Calculated properties

Within LAK ΔSCF on r2SCAN geometries, an O atom (neighbours Zn at 2.00 Å (which has 4 O), In at 2.03 Å (6 O), In at 2.09 Å (5 O); 3.78 Å from the defect) at an O vacancy (charge 0; the missing O was bonded to 3 In; nearest metals In at 1.9 Å, In at 2.1 Å, In at 2.4 Å, Ga at 3.3 Å and Ga at 3.6 Å) in low-density amorphous structure of InGaZnO4 at 4.75 grams per cubic centimetre (remark: not checked against measurements; a learned potential made the glass) is found to have an O 1s core-level shift (CLS) from the mean O binding energy in the pristine film of -0.96 eV.